gas-phase reaction [InH2(NEtMe)]2 → 2 InH2(NEtMe) by PBE0-D3(BJ) (remark: not checked against measurements) → dissociation enthalpy at 298 K 192.5 kJ/mol, reaction entropy at 298 K and 1 bar 201 J/(mol K)
isolated system of one neutral calcium atom and one neutral cobalt atom, lowest-energy electronic solution found, classical scattering integral over the repulsive part of the pair potential, energy as ECM by scalar-relativistic MP2 (remark: not checked against measurements; less sure, as one determinant describes the pair poorly; far from CCSD(T), as second order isn't enough) → momentum-transfer cross section (at 100 eV) 2.90 Å², momentum-transfer cross section (at 300 eV) 1.80 Å², momentum-transfer cross section (at 1000 eV) 0.987 Å², momentum-transfer cross section (at 3000 eV) 0.484 Å²
gaseous AlMe2⁻, singlet, anion of: dimethylaluminium by ωB97X-D3(BJ) → Hirshfeld charge on the Al atom -0.21 e, Hirshfeld charge on each methyl ligand -0.39 e
TiSi2 in Fddd, interstitial O, with a the shortest axis and c the longest by DFT-r2SCAN (remark: not checked against measurements) → formation energy relative to that of O's most stable site (extreme Ti-rich limit, where a native defect costs no energy) 0.31 eV, formation energy relative to that of O's most stable site (extreme Si-rich limit, where a native defect costs no energy) 1.08 eV, formation energy relative to that of O's most stable site (chemical potentials midway between their two extremes) 0.00 eV